First-principles data

Calculations on Cr_V in α-O4Sr2V (I4/mmm) (substituted fraction x = 1/5) with r²SCAN yield a unit cell dimension a of 3.806 Å, a unit cell dimension c of 12.63 Å, a doped-site bond distance d_avg, averaged over the 6 nearest neighbours of 1.970 Å and a volumetric strain based on volume per atom of 0.052 %.